DFT results

| Formula | Space group | System | Functional | Remark | Result |
|---|---|---|---|---|---|
| trigonal NaLiGe4O6 | P-3m1, no. 164 | - | PBE | - | E_form -1.20 eV atom⁻¹ |
| MgCl2 | P42/mnm | - | PBE | - | hole conductivity effective mass (directional harmonic mean) 1.593 m₀ |
| trigonal WSSe | P-3m1, no. 164 | - | optB88-vdW | - | atomic volume 20.0 Å3/atom |
| orthorhombic MgCuPCl | Pmm2, no. 25 | under uniaxial strain of +1.5% in the [100] direction | PBE | - | cell parameter a 3.549 Å; lattice parameter b 4.268 Å; lattice parameter c 6.090 Å; volumetric mass density 2.777 g/cm^3; avg. NN distance r_NN 2.329 Å; minimum first-shell distance around P 2.211 Å |
| pre-perovskite lead titanium oxide | I4/m, no. 87 | -2.25% (110) biaxial strain | PBE | - | electron effective mass m* 1.17 m₀ |
| L10 MnPd | - | - | rSCAN | - | net magnetization 0.00 μB per atom |
| monoclinic ordered In0.4Al0.6As | C2, no. 5 | - | SevenNet-l3i5+D3(BJ) (machine-learned potential) | without LO-TO splitting | ω_max(Γ) 346 1/cm |
| monoclinic SnZn6SeTe6 | Cm, no. 8 | - | PBE | - | hole conductivity effective mass (directional harmonic mean) 0.463 m₀ |